With r2SCAN, we obtain for a H_i center in GaP (charge +1, C3v symmetry, local vibrational mode: the highest of 4, mainly a stretch of P-H) (remark: rough, as the stretch pulls hard on its neighbours) a harmonic wavenumber of 2382 cm-1, a harmonic mode frequency ω (64-site supercell, Brillouin zone sampled at one point) of 2400 cm-1 and a harmonic vibrational frequency of the deuterated defect (H → D) of 1705 cm-1. Calculations on a self-supporting film (orientation (10-10), thickness 3.03 nm) of WC (P-6m2) (asymmetric slab of 24 atomic layers, C-terminated top surface, T = 300 K, transport along [1-210]) with PBEsol + non-self-consistent spin-orbit coupling on rescaled r2SCAN geometries (remark: not checked against measurements; functionals differ widely on its moments) yield a conductance per unit width in the ballistic limit (Fermi energy shifted by -0.2 eV) of 19.9 G₀/nm, a conductance per unit width in the ballistic limit (Fermi energy shifted by -0.1 eV) of 18.8 G₀/nm, a conductance per unit width in the ballistic limit (Fermi energy shifted by +0.1 eV) of 15.7 G₀/nm and a conductance per unit width in the ballistic limit (Fermi energy shifted by +0.2 eV) of 13.7 G₀/nm. Calculations on a C atom (bonded to H and 2 C) of intact adsorbed hexafluoroacetylacetone (enol) on bare (111) surface of cubic bixbyite In2O3 (adsorbed at an areal density of 0.56/nm²) with r2SCAN on r2SCAN+rVV10 geometries yield a net Bader charge of the carbon atom in the ground state of 0.11 e, a Q_Bader of C (final state, incl. core-hole charge) of -1.21 e and a Bader electrons gained by the adsorbate upon core-hole creation (overestimates the charge transfer) of 0.25. With HSE06, we obtain for a V_O–H complex near the Si(001)/SiO2 interface (distance from interface 1 into the Si: 0.3 Å) (remark: one site in one model) a total spin moment in charge state -1 of 0.00 Bohr magnetons, a length of the shortest bond formed by the H atom, with Si, charge state -1 of 1.702 angstrom and a net atomic charge on the H atom from IAO population analysis, charge state -1 of -0.28 e. With r2SCAN, we obtain for a C_i center in Mo3Si (Pm-3n) (lowest-energy site, C coordinated by 1 Si and 1 Mo) (remark: rough, from a coarse k-mesh) an Ω_rel of 9.4 Å^3. Calculations on an O atom (neighbours Zn at 1.88 Å (which has 3 O), Ga at 1.94 Å (4 O), Zn at 2.13 Å (5 O), Zn at 2.15 Å (4 O); 2.12 Å from the defect) at an O vacancy (charge +2; the missing O was bonded to 4 Zn; nearest metals Zn at 1.9 Å, Zn at 2.0 Å, Zn at 2.3 Å, Zn at 2.4 Å and Ga at 2.9 Å) in amorphous Ga-Zn mixed oxide with a molar Ga-to-Zn ratio of 1:5 (broadened by 1 eV, energy scale aligned to the experimental peak of ZnO) with r2SCAN with half a core hole (remark: such values missed their lab check; a learned potential made the glass) yield a X-ray absorption onset E_onset at the O K edge (0.25 Mb criterion) of 531.94 eV, an intensity-weighted mean energy of the O K-edge absorption (528–548 eV) of 538.70 eV, an O K-edge NEXAFS peak position (1st of 2) of 537.0 eV and an O K-edge XAS peak position (peak 2 of 2) of 542.1 eV. With r2SCAN, we obtain for vacancy-mediated K diffusion in Al2Cu (I4/mcm) (Al sublattice, paired with V_Al, rich limits at the elemental references or the onset of spontaneous vacancy formation, other compounds not considered) (remark: this method missed its lab check; diffusion in real samples may be far faster) an activation energy of diffusion with equilibrium vacancies, Cu-rich of 1.58 eV and an activation energy of diffusion with equilibrium vacancies, Al-rich of 1.82 eV. Calculations on a Sb_Be center in wurtzite BeO (q = +3, defect density 1×10²⁰ cm⁻³, without phonon-carrier scattering, orientational average) with r2SCAN + T-matrix and Boltzmann transport (remark: this method missed its lab check on dopants that give free carriers; the defect's scattering is probably a little low; its structure depends on the supercell's size) yield a phonon thermal conductivity at 200 K of 121 W m⁻¹ K⁻¹, a phonon thermal conductivity at 400 K of 93.0 W m⁻¹ K⁻¹ and a phonon thermal conductivity at 600 K of 72.9 W m⁻¹ K⁻¹. With r2SCAN on r2SCAN+rVV10 geometries, we obtain for an F atom (bonded to Hf of the surface) of reacted HF (split into F (on Hf) and H (on O)) on bare, unpassivated amorphous HfO2 (adsorbed at an areal density of 0.84/nm²) (remark: one small patch, and a learned potential made the glass; other products may be lower) a net Bader charge of the fluorine atom in the ground state of -0.70 e, a Q_Bader of F (final state, incl. core-hole charge) of 0.04 e and a Bader electrons gained by the adsorbate upon core-hole creation (overestimates the charge transfer) of 0.26. Calculations on subsurface P_i in Ti(0001) (1.9 P/nm², most stable site at a depth of 2.15–4.3 Å) with rev-vdW-DF2 (remark: magnetic, but relaxed without spin; a whole plane shifted sideways, so it may depend on the slab's size) yield a lowest of the three vibrational frequencies of P (host atoms fixed) of 268 cm-1, a median of the three phosphorus vibration frequencies in the rigid-lattice approximation of 346 cm-1 and a highest of the three P normal-mode frequencies in a rigid host of 389 cm-1. Calculations on the V_Si–S_C complex in 4H-SiC (on a hexagonal Si lattice site and a quasi-cubic C lattice site, total spin moment 1 μB in the +1 charge state and 2 μB in the 0 charge state) with HISS (remark: the spin is unsure; may be a broken-symmetry spin state) yield an offset ΔQ of the potential energy curve minima for charge states +1 and 0 of 0.93 amu^½ Å and a largest single-atom relaxation between charge states +1 and 0 of 0.12 angstrom. Calculations on an O_i center in β-Ga2O3 (C2/m) (net spin moment: 1 μB for charge +1, 0 μB for charge 0) with HISS (remark: such values missed their lab check) yield a reorganisation energy λ for q = +1, starting at the q = 0 equilibrium geometry of 1.69 eV, a Huang–Rhys factor on the q = +1 potential energy surface, starting from the q = 0 structure of 50, an effective harmonic phonon energy of the q = +1 potential energy curve in the +1/0 configuration coordinate diagram of 30 meV, a reorganisation energy λ for q = 0, starting at the q = +1 equilibrium geometry of 1.89 eV, a Huang–Rhys factor on the q = 0 potential energy surface, starting from the q = +1 structure of 44 and an effective harmonic phonon energy of the q = 0 potential energy curve in the +1/0 configuration coordinate diagram of 39 meV. With PBEsol ΔSCF on r2SCAN+rVV10 geometries, we obtain for a surface Si atom (bonded to 3 Co and 2 Si, and to O of the adsorbate; 0.1 Å below the adsorbate-free surface's top heavy atom; one of 2 alike) beside intact adsorbed RuO4 on pristine CoSi2(111) terminated by a complete Si–Co–Si triple layer (adsorbed at an areal density of 0.91/nm²) (remark: its lab check passed, but had no case like this; partly dissociated, with a bond stretched by over 18%; may be in another magnetic state; at best metastable, as a reacted form is lower; a bond of the surface opens) a binding energy of the Si 2p3/2 photoemission line (zero at the Fermi level, calibrated using one measured line) of 99.77 eV and a Si 2p3/2 core-level shift with respect to the substrate line of 0.19 eV. With rev-vdW-DF2, we obtain for an ordered monolayer of the carboxylic acid C12H25NO2 (R-COOH → RCOO* + H*, R = 11-aminoundecyl, H* on a surface anion) on bare (10-10)-oriented GaN surface (coverage 3.04 molecules nm⁻², 1 per surface cell) a no. of gauche bonds in tails of 0 per cell, an average number of bonds anchoring the adsorbate to the surface of 2 per molecule and an average O(molecule)–Ga(surface) bond distance of 1.98 angstrom. With harmonic transition-state theory on rev-vdW-DF2, we obtain for the decomposition of Si2H6* into SiH3SiH2* and H* over Si-terminated C54 TiSi2(111) with CH3 preadsorbed at 10.3 × 10¹⁴ cm⁻² (cell cross-section 1.36 nm^2) (remark: this method missed its lab check on clean surfaces' barriers; the layer has a lower arrangement that the search missed; the surface itself rearranges; counts from the reactant's rearranged layer; may include a further rebuilding of the surface; the barrier may be too low, as DFT didn't follow the whole path) a log10 of the reactive uptake coefficient at 300 °C, excluding site blocking by the layer of -20.8. With r2SCAN+rVV10, we obtain for the band of the umbrella of CH3 bonded to Si (3 modes per cell) at the reacting site before the step O-SiMe3* + WF6 → O-WF5* + SiMe3F (earlier: SiMe3(NMe2) binds at O-H and loses NMe2 as HNMe2) on α-cristobalite SiO2(101) with 4.9 single silanols per nm² (1.6 nm² cell) (remark: not checked against measurements) an infrared intensity per cell for polarization perpendicular to the surface of 19 km/mol.